compound & case & theory & remark & ΔE vs. polar Pca21 film [meV per formula unit] \\
\hline
polar o-HfO$_{2}$ with 6.25% of the cations replaced by In and 1.56% of the O sites left vacant as compensation & clamped to the polar phase's (001) plane at 0% biaxial strain, in its own lowest orientation, one quasi-random Hf30In2O63 cell & DFT-r2SCAN & not checked against measurements & 0.0 \\
tetragonal (P42/nmc) phase of Hf$_{0.5}$Zr$_{0.5}$O$_{2}$ doped with Zn on 3.12% of cation sites, with 1.56% of the O sites vacant for charge compensation & clamped to the polar phase's (001) plane at +2% biaxial strain, in its own lowest orientation, one quasi-random Zr16Hf15ZnO63 cell & DFT-PBEsol & the same calculation in r2SCAN+rVV10 missed its lab check; the tetragonal cell is distorted, and is tetragonal only on average & 26.4 \\
(Y, Ta):HfO$_{2}$, antipolar orthorhombic Pbca, Y/(all cations) = 6.25%, Ta/(all cations) = 6.25% & clamped to the polar phase's (001) plane at -2% biaxial strain, in its own lowest orientation, one quasi-random Hf28Y2Ta2O64 cell & DFT (LDA) & not checked against measurements & -48.8 \\
P42/nmc tetragonal ZrO$_{2}$ containing 12.5% titanium on the metal sites & clamped to the polar phase's (001) plane at 0% biaxial strain, in its own lowest orientation, one quasi-random Zr28Ti4O64 cell & HSE06 on r2SCAN+rVV10 geometries & the same calculation in r2SCAN+rVV10 missed its lab check & 3.0 \\
polar o-Hf$_{0.5}$Zr$_{0.5}$O$_{2}$ with 12.5% of the cations replaced by Sc and 3.12% of the O sites left vacant as compensation & clamped to the polar phase's (001) plane at -2% biaxial strain, in its own lowest orientation, one quasi-random Hf14Zr14Sc4O62 cell & HSE06 on r2SCAN+rVV10 geometries & not checked against measurements; the polar phase is strongly distorted & -28.0 \\
m-phase ZrO$_{2}$ (P21/c) containing lanthanum at 6.25% and tantalum at 6.25% of all cations & clamped to the polar phase's (001) plane at +2% biaxial strain, in its own lowest orientation, one quasi-random Zr28La2Ta2O64 cell & HSE06 on r2SCAN+rVV10 geometries & not checked against measurements & -80.1 \\
tetragonal (P42/nmc) phase of HfO$_{2}$ doped with Nd on 6.25% of cation sites, with 1.56% of the O sites vacant for charge compensation & clamped to the polar phase's (111) plane at -2% biaxial strain, in its own lowest orientation, one quasi-random Hf30Nd2O63 cell & DFT-r2SCAN & the same calculation in r2SCAN+rVV10 missed its lab check; the tetragonal cell is distorted, and is tetragonal only on average & 14.3 \\
Ba-doped m-ZrO$_{2}$ (P21/c), 6.25 cat% Ba, with 3.12% compensating O vacancies & clamped to the polar phase's (111) plane at -2% biaxial strain, in its own lowest orientation, one quasi-random Zr30Ba2O62 cell & DFT-PBEsol & not checked against measurements & 27.7 \\
Zn:ZrO$_{2}$ in the antipolar Pbca phase, 3.12 cation% Zn, with compensating V_O on 1.56% of O sites & clamped to the polar phase's (111) plane at +2% biaxial strain, in its own lowest orientation, one quasi-random Zr31ZnO63 cell & HSE06 on r2SCAN+rVV10 geometries & not checked against measurements & 13.1 \\
monoclinic (P21/c) ZrO2 with La on 6.25% of the cation sites and compensating vacancies on 1.56% of the O sites & clamped to the polar phase's (001) plane at +3% biaxial strain, in its own lowest orientation, one quasi-random Zr30La2O63 cell & HSE06 on r2SCAN+rVV10 geometries & not checked against measurements & -92.6 \\
antipolar orthorhombic (Pbca) HfO2 with N on 3.12% of the anion sites and compensating vacancies on 1.56% of the O sites & clamped to the polar phase's (111) plane at 0% biaxial strain, in its own lowest orientation, Hf32O61N2 cell & r2SCAN+rVV10 & not checked against measurements & -15.9 \\
t-phase ZrO$_{2}$ (space group P42/nmc) with 6.25 cation% Al and 6.25 cation% Ta & clamped to the polar phase's (001) plane at -2% biaxial strain, in its own lowest orientation, one quasi-random Zr28Al2Ta2O64 cell & DFT-PBEsol & the same calculation in r2SCAN+rVV10 missed its lab check & 6.7 \\